formula  symmetry  system  method  remark  binding energy of the solute–vacancy pair (positive values mean binding) [eV]
NbB2  P6/mmm  W migration by the vacancy mechanism, on Nb's site, paired with a vacancy of Nb  r2SCAN meta-GGA  not checked against measurements; the ideal crystal is unstable in this method  0.16
HfB₂  P6/mmm  vacancy-mediated migration of Co, substitutional on the Hf site, paired with V_Hf  PBEsol on r2SCAN geometries  not checked against measurements; may not be converged with the cell's size  -0.03
NiSi₂  Fm3̄m  vacancy-mediated migration of Cu, substitutional on the Si site, paired with V_Si  optB86b-vdW on r2SCAN geometries  not checked against measurements  -0.26
Ni₃Si  Pm3̄m  vacancy-mediated migration of Hf, Hf substituting for Ni together with an Ni vacancy as the initial state, whose lowest-energy solute-vacancy complex places Hf on an Si site  PBEsol on r2SCAN geometries  not checked against measurements; the host rearranges differently round the pair and the lone vacancy  0.59
Ti2AlN  P63/mmc  K migration by the vacancy mechanism, on Al's site, paired with a vacancy of Al  RPBE on r2SCAN geometries  not checked against measurements  0.68
Nb₂N  P3̄1m  vacancy-mediated migration of Mn, substitutional on the Nb site, paired with V_Nb  PBEsol on r2SCAN geometries  not checked against measurements  0.31
IrO₂  P4₂/mnm  vacancy-mediated migration of Ta, substitutional on the Ir site, paired with V_Ir  RPBE on r2SCAN geometries  not checked against measurements  1.04
Ru₂Al₃  I4/mmm  vacancy-mediated migration of Fe, substitutional on the Ru site, paired with V_Ru  optB86b-vdW on r2SCAN geometries  not checked against measurements  0.20
IrAl  Pm3̄m  vacancy-mediated migration of Ti, substitutional on the Al site, paired with V_Al  r2SCAN meta-GGA  not checked against measurements; the ideal crystal is unstable in this method  0.15
NbN  P6̄m2  vacancy-mediated migration of Os, substitutional on the Nb site, paired with V_Nb  r2SCAN meta-GGA  not checked against measurements  1.34
TiAl3  I4/mmm  Os migration by the vacancy mechanism, starting from Os on Al's site and a vacancy of Al, whose lowest pair has Os moved to Ti's site  PBEsol on r2SCAN geometries  not checked against measurements; the host rearranges differently round the pair and the lone vacancy  0.60
HfN  Fm3̄m  vacancy-mediated migration of Os, substitutional on the N site, paired with V_N  r2SCAN meta-GGA  not checked against measurements  0.08
OsAl  Pm-3m  Co migration by the vacancy mechanism, on Al's site, paired with a vacancy of Al  optB86b-vdW on r2SCAN geometries  not checked against measurements; in the lowest pair an atom of Os has filled the Al vacancy and left its own site empty  0.33
ZrB₂  P6/mmm  vacancy-mediated migration of Na, substitutional on the Zr site, paired with V_Zr  r2SCAN meta-GGA  not checked against measurements; may not be converged with the cell's size; a lower, disordered structure isn't counted  -0.52
TiSi  Pnma  vacancy-mediated migration of Zr, replacing titanium, paired with a titanium vacancy, with b < c < a  PBEsol on r2SCAN geometries  not checked against measurements  0.05
RuTi  Pm-3m  Ag migration by the vacancy mechanism, on Ti's site, paired with a vacancy of Ti  r2SCAN meta-GGA  not checked against measurements; may not be converged with the cell's size  -0.29
NbSi₂  P6₂22  vacancy-mediated migration of Pd, substitutional on the Si site, paired with V_Si  r2SCAN meta-GGA  not checked against measurements  0.44
NbAl₃  I4/mmm  vacancy-mediated migration of Ir, substitutional on the Al site, paired with V_Al  optB86b-vdW on r2SCAN geometries  not checked against measurements  -0.21
Ta  Im-3m  K migration by the vacancy mechanism, on Ta's site, paired with a vacancy of Ta  RPBE on r2SCAN geometries  not checked against measurements; may not be converged with the cell's size  1.59
RhAl  Pm3̄m  vacancy-mediated migration of Zr, substitutional on the Rh site, paired with V_Rh  r2SCAN meta-GGA  not checked against measurements; may not be converged with the cell's size  0.33
V₂AlC  P6₃/mmc  vacancy-mediated migration of Ga, substitutional on the Al site, paired with V_Al  r2SCAN meta-GGA  not checked against measurements  0.08
NiSi  Pnma  vacancy-mediated migration of Sc, substitutional on the Ni site, paired with a Ni vacancy, b < a < c setting  PBEsol on r2SCAN geometries  not checked against measurements; the host rearranges differently round the pair and the lone vacancy; in the lowest pair an atom of Si has filled the Ni vacancy and left its own site empty  1.04